DFT results

[PET-OMat-S (machine-learned potential)] BSe (R3̄m) (remark: doubtful: it includes the strain energy of another functional's geometry): formation energy per atom = -0.15 eV per atom
[vdW-DF] titanium tin sulfide TiSn₂S₆ (P3̄1m): formation energy per atom = -0.85 eV per atom
[HSE] TiBi (P213): formation energy per atom = -0.18 eV per atom
[SevenNet-l3i5 (machine-learned potential)] TlBr₂I (P6₃/mmc): formation energy per atom = -0.59 eV per atom
[rSCAN] Ba₂SOCl₂ (C2) (remark: doubtful: it includes the strain energy of another functional's geometry): formation energy per atom = -2.38 eV per atom
[r²SCAN] intermetallic Mn₂FeGa₃ (P4/mmm): formation energy per atom = -0.17 eV per atom
[GGA-PBEsol] Pb₃GeTeSSe₂ (C2/m): formation energy per atom = -0.39 eV per atom
[MACE-MPA-0 (machine-learned potential)] intermetallic Co₂Zn₂GaSn (Amm2): formation energy per atom = -0.13 eV per atom
[PBE+U] intermetallic Eu₂Mn₆Co₈Ga₃ (R3̄m): formation energy per atom = 0.06 eV per atom
[HSE] lanthanum gold cadmium arsenide LaAuCdAs₂ (P3m1): formation energy per atom = -0.84 eV per atom
[LDA] intermetallic Zr₂Ir₂Zn (P4/mbm) (remark: doubtful: it includes the strain energy of another functional's geometry): formation energy per atom = -0.56 eV per atom
[r²SCAN] barium bismuth tantalum oxide Ba₂BiTaO₆ (Amm2): formation energy per atom = -2.68 eV per atom
[r²SCAN] sodium gold sulfide NaAuS₂ (C2/m): formation energy per atom = -0.62 eV per atom
[SevenNet-0 (machine-learned potential)] Zn3CuSe4 (P-43m): formation energy per atom = -0.56 eV per atom
[PET-OMAD-S (machine-learned potential)] intermetallic ZrTaPt₈ (Cmmm): formation energy per atom = -0.36 eV per atom
[HSE06+D3(BJ)] Ag₂TeBr₆ (R3̄): formation energy per atom = -0.58 eV per atom